Calculated properties

Formula & Case & Functional & Remark & Relative variation of the area per atom [%] \\
\hline
Y₂BNBr₂ & P incorporated on the N sublattice in a sheet, 1 in every 4 substituted & DFT-PBE & doubtful & -1.484 \\